DFT results

When a free-standing (100) film of 6 cation layers cut from body-centred tetragonal (P42/mnm) ZnO (indexed on a 5.5 × 5.5 × 3.3 Å cell, 2×1 cell, with 4 H2O taken up on each face per 36 Å² cell) is calculated with r2SCAN on r2SCAN+rVV10 geometries (remark: not checked against measurements), the energy relative to the bulk wurtzite (P63mc) phase and free H2O at 0 K is -100.3 meV per cation and the energy of the crystal that it was cut from relative to the bulk wurtzite (P63mc) phase is 65.5 meV per cation.
We ran PBEsol on r2SCAN+rVV10 geometries on the 8-cation-layer free-standing (100) slab of NaCl-type GaN (Fm-3m) (2×2 cell, with 2 H2O taken up on each face per 36 Å² cell) (remark: not checked against measurements; it may have no barrier to the lower form; only metastable) and found that its energy relative to the bulk wurtzite (P63mc) phase and free H2O at 0 K is 698.1 meV per cation.